DFT results

r2SCAN+rVV10 gives Co incorporated on the Cu sublattice (Co(Cu)) in Cu2NiAsS4 (#121) (1 in 8) an energy of substitution of 0.27 eV.
HSE predicts that In incorporated on the Si sublattice (In(Si)) in Ge11Si (#5) (1 in 4) (remark: doubtful) has an energy of substitution of 0.87 eV.
r2SCAN+SOC predicts that Cd incorporated on the Ga sublattice (Cd(Ga)) in Sr5Au2Ga (#69) (1 in 4) (remark: doubtful: it includes the strain energy of another functional's geometry) has an energy of substitution of 0.12 eV.
PET-OMat-S+D3(BJ) (machine-learned potential) predicts that Ge incorporated on the Tl sublattice (Ge(Tl)) in Li2AgTlCl6 (#146) (1 in 4) has an energy of substitution of -0.03 eV.